Crystal	Space group	Case	Method	Remark	Result
gaseous CrOF⁻	-	quintet, anion of: fluorooxochromium	PBE0-D3(BJ)//ωB97X-D3(BJ)	-	electronic energy of the triplet relative to the quintet 0.54 eV
c-[CCCHCHCH] adsorbed on Mo3Si(110) with Si termination	-	-	r2SCAN+rVV10//rev-vdW-DF2	the same calculation in rev-vdW-DF2 missed its lab check	formation energy (against CH4(g) and H2(g)) 6.66 eV
a free-standing (011) film of 12 cation layers cut from polar orthorhombic (Pca21) ZrO2	-	polar axis c, bare, faces named by its polarization as cut	r2SCAN+rVV10	not checked against measurements; the film left that phase as it relaxed, and what it became depends on the search	mean cation Bader charge in cation layer 1 (counted from the polarization's positive face) 2.62 e; mean cation Bader charge in cation layer 2 (counted from the polarization's positive face) 2.64 e; mean cation Bader charge in cation layer 3 (counted from the polarization's positive face) 2.66 e; mean cation Bader charge in cation layer 4 (counted from the polarization's positive face) 2.67 e; mean cation Bader charge in cation layer 5 (counted from the polarization's positive face) 2.67 e; mean cation Bader charge in cation layer 6 (counted from the polarization's positive face) 2.67 e
gaseous Nb(OEt)4⁻	-	singlet, anion of: tetraethoxoniobium	ωB97M-V//ωB97X-D3(BJ)	-	electronic energy of the triplet relative to the singlet 0.53 eV
the gas-phase reaction CoCp(CO) + B(OH)(OSiH3)2 → CoH(OB(OSiH3)2)Cp(CO)	-	second reactant: a molecular model of boron's hydroxyl; surface modeled: silica	PW6B95-D3(BJ)//ωB97X-D3(BJ)	not checked against measurements	activation enthalpy at 298 K (from separated reactants, triplet path) 126.2 kJ/mol
Nb_Mo–H_ad complex in free-standing monolayer 2H-MoSe2	-	-	r2SCAN+rVV10	the same atoms are lower as another defect; such values missed their lab check	transition level above valence band (0/-1) 1.70 eV; transition level below conduction band (0/-1) -0.13 eV; transition level relative to the vacuum level (0/-1) -3.88 eV
gas-phase dissociative electron attachment e⁻ + SiEt2Cl → SiEt2⁻ + Cl	-	-	CCSD(T)//ωB97X-D3(BJ)	not checked against measurements	thermochemical threshold energy at 0 K 3.19 eV
aqueous-phase conversion of [Zn(C5H7O2)(H2O)4]⁺ to [Zn(C5H7O2)(OH)(H2O)3] with release of H⁺	-	ligand, in any protonation state: acetylacetonate	r2SCAN-D4/SMD//B3LYP-D4 with 12 explicit outer waters	the same calculation in ωB97M-V/SMD missed its lab check; the method's mean absolute error on like measurements is 2.6 log units	pKa at 25 °C 6.4
initially bare Ir(111), after adsorbing 3.9 H per nm²	-	0.76 nm² cell	r2SCAN+rVV10	from a provisional projection	mean H-Ir ICOHP (added H bonded to 1 Ir) -3.76 eV; mean H-Ir bond order ICOBI (added H bonded to 1 Ir) 0.63
hydroxylated (101) surface of α-cristobalite SiO2, 4.9 OH nm⁻², all single silanols	-	reaction O-SiMe2(NMe2)* + H2 → O-SiHMe2* + HNMe2 (co-reactant's ligand exchange; following O-H* + SiMe2(NMe2)2 → O-SiMe2(NMe2)* + HNMe2; the grafted Si is bonded to one O of the surface), 1.63 nm² cell	transition-state theory on HSE06-D3(BJ)//r2SCAN+rVV10	r2SCAN+rVV10 missed its lab check on barriers	log10 of the rate of crossing the barrier in s⁻¹ (from the gas at 1 Torr, per free site, 100 °C) -23.3; log10 of the rate of crossing the barrier in s⁻¹ (from the gas at 1 Torr, per free site, 200 °C) -17.6; log10 of the rate of crossing the barrier in s⁻¹ (from the gas at 1 Torr, per free site, 300 °C) -13.9; log10 of the rate of crossing the barrier in s⁻¹ (from the gas at 1 Torr, per free site, 400 °C) -11.3
cubic tantalum metal	Im-3m	in compression along [100], other stresses relaxed	RPBE	-	true compressive stress (at 7% compressive strain) 6.59 GPa; true compressive stress (at 8% compressive strain) 7.39 GPa; true compressive stress (at 10% compressive strain) 10.4 GPa
orthorhombic dinickel silicide	Pnma	F bound to the Si vacancy, F next to 10 Ni, including the vacancy's formation, F taken from HF with release of H2, removed Si referred to the pure element	DFT (r2SCAN)	not checked against measurements	solution energy (without zero-point energy) 3.87 eV; solution energy (with zero-point energy) 3.78 eV
zinc-blende GaAs	F-43m	Mo on Ga's site, charge +1, 2 unpaired electrons, no free-carrier scattering, 1e20 defects/cm³	r2SCAN + T-matrix and Boltzmann transport	this method missed its lab check on dopants that give free carriers; the defect's scattering is probably a little low; leaves out scattering by the defect's spin or reorientation	reduction of the lattice thermal conductivity at 300 K 24 %; added thermal resistivity at 300 K 7.5 m K/kW
a free-standing (001) film of 4 cation layers cut from polar orthorhombic (Pca21) Hf0.5Zr0.5O2	-	polar axis c, Hf and Zr in alternate planes, bare, faces named by its polarization as cut	r2SCAN+rVV10	not checked against measurements; the film left that phase as it relaxed, and what it became depends on the search	mean bond length of O bound to 2 cations (at the polarization's positive face) 2.03 Å; mean Bader charge of O bound to 2 cations (at the polarization's positive face) -1.28 e; mean bond length of O bound to 3 cations (at the polarization's positive face) 2.06 Å; mean Bader charge of O bound to 3 cations (at the polarization's positive face) -1.28 e; mean bond length of O bound to 4 cations (at the polarization's positive face) 2.24 Å; mean Bader charge of O bound to 4 cations (at the polarization's positive face) -1.37 e
hydrogen transfer to the surface (SiH4* → SiH3* + H*) on tetragonal MoSi2(112) with Si termination and an initial Si adatom density of 16.9 nm⁻²	-	1.24 nm² cell	optB88-vdW//rev-vdW-DF2	the same calculation in rev-vdW-DF2 missed its lab check on clean surfaces' barriers; the surface itself rearranges; the layer rearranges into a lower form than its reference; the layer has a lower arrangement that the search missed; counts from the reactant's rearranged layer	activation barrier from the adsorbed reactant 0.39 eV; reverse activation barrier from the separately adsorbed products 1.70 eV
the gas-phase dissociative ionization e⁻ + Ni(CO)2(PMe3) → Ni(CO)(PMe3) + CO⁺ + 2 e⁻	-	-	r2SCAN-D4//ωB97X-D3(BJ)	not checked against measurements	thermochemical threshold energy at 0 K 15.75 eV